Simulation summary

formula; functional; chromium 3d occupation number per atom; DOS-weighted average of E − E_VBM over occupied Cr 3d states [eV]; oxygen 2p occupation number per atom; DOS-weighted average of E − E_VBM over occupied O 2p states [eV]
layered CrLiO₂; r²SCAN+U; 4.1; -2.36; 5.1; -3.64